r2SCAN+rVV10 predicts that the (11-20) AlB2-type CrB2 surface (film 7.4 angstroms in thickness) has a D(E) averaged from about 0.2 eV below to about 0.2 eV above EF of 0.461 states/eV per atom, a spin polarisation of the electronic states near the Fermi level of 41.79 % and a maximum site-projected spin moment of 1.671 μ_B.

r2SCAN+SOC gives the (100) surface of LaRu2Si2N (space group I4/mmm) (4.1 Å film) a calculated band gap of 0.00 eV.

r2SCAN gives In2GaAlPAs3 (space group Fmm2) a mh* (harmonic average over directions) of 0.159 m₀ and an E_mix (ref. In3AlPAs3 and Ga3AlPAs3, both Pmm2) of 8.043 meV per atom.

HSE06 predicts that the (10-11) surface plane of calcium tin oxide (Ca6Sn2O) (space group P-3m1) (film 12.3 angstroms in thickness) has a calculated band gap of 0.00 eV.